crystal  system  functional  remark  result
Si(111) surface with each topmost Si atom bonded to one H atom  etch step (*Si)GeH3 + HF(g) + H2O(g) → *SiH + GeH3F(g) + H2O(g) (HF breaking the last Ge-Si back bond, with H2O as the proton's relay), 1.15 nm² cell  r2SCAN+rVV10  not checked against measurements  ΔE_ads of the co-adsorbed reactant pair (negative if favorable) -0.74 eV; ΔE_rxn with reactants and products at infinite separation -0.02 eV; final-state energy relative to the separated reactants (products still adsorbed) -0.49 eV; energy required to desorb both gaseous products 0.47 eV
(2×1)-reconstructed Ge(100) surface with each dimer atom capped by a single H  etch step (*Ge)2(*GeH)GeH + HF(g) + H2O(g) → (*Ge)(*GeH)GeHF + *GeH + H2O(g) (HF breaking the Ge-Ge back bond, with H2O as the proton's relay), 1.28 nm² cell  r2SCAN+rVV10  not checked against measurements  ΔE_ads of the co-adsorbed reactant pair (negative if favorable) -0.85 eV; ΔE_rxn with reactants and products at infinite separation 0.36 eV; final-state energy relative to the separated reactants (products still adsorbed) -0.11 eV; energy required to desorb the volatile reaction product 0.47 eV
hydroxylated (0001) surface of α-quartz SiO2 with 9.7 geminal Si-OH groups per nm²  etch step (*O)Si(OH)3 + H2O(g) + NH3(g) → *OH + NH3(g) + Si(OH)4(g) (H2O breaking the last Si-O back bond, with NH3 as the proton's relay; once the site has reacted with 1 H2O), 1.44 nm² cell  HSE06-D3(BJ)//r2SCAN+rVV10 with a ωB97M-V cluster correction  not checked against measurements  ΔE_ads of the co-adsorbed reactant pair (negative if favorable) -1.13 eV
Si0.5Ge0.5(100)-(2×1) surface, each dimer atom capped by one H  etch step (*Ge)2(*SiH)GeF + HF(g) + H2O(g) → (*Ge)(*SiH)GeF2 + *GeH + H2O(g) (HF breaking the Ge-Ge back bond, with H2O as the proton's relay), 1.22 nm² cell  r2SCAN+rVV10  not checked against measurements; one random arrangement of the alloy  pre-reaction coadsorption energy of both molecules, negative when bound -1.06 eV; ΔE (separated reactants → separated products) -0.07 eV; E(adsorbed products) − E(separated reactants) -0.54 eV; desorption energy of the gaseous reaction product 0.47 eV
OH-covered m-HfO2(001) with 7.6 nm⁻² bridge-bonded OH  etch step *Hf + *OH + HF(g) + H2O(g) → *Hf-F + H2O(g) + H2O(g) (HF turning OH into H2O, with H2O as the proton's relay), 1.06 nm² cell  r2SCAN+rVV10  not checked against measurements  pre-reaction coadsorption energy of both molecules, negative when bound -1.73 eV; ΔE (separated reactants → separated products) 0.20 eV; E(adsorbed products) − E(separated reactants) -1.78 eV
a-Si3N4 with 4.3 NH2/nm² and 4.3 NH/nm²  etch step (*N)3Si(NH2) + HF(g) + NH3(g) → (*N)2SiF(NH2) + *NH + NH3(g) (HF breaking the Si-N back bond, with NH3 as the proton's relay), at the Si that starts bonded to N at 1.72, N at 1.75, N at 1.77 and N at 1.77 Å, whose 1.77 Å bond breaks, 1.16 nm² cell  HSE06-D3(BJ)//r2SCAN+rVV10  not checked against measurements; one patch of a glass that a learned potential made; one site of one small amorphous model; the surface is metastable, as it has a lower form  ΔE_ads of the co-adsorbed reactant pair (negative if favorable) -1.33 eV